DFT results

In2GaAlSb4 (P-4m2) was studied in r2SCAN, where its bulk modulus B equals 49 GPa. Within PBEsol, HfCuNiAl (F-43m) is found to have a bulk modulus B of 162 GPa.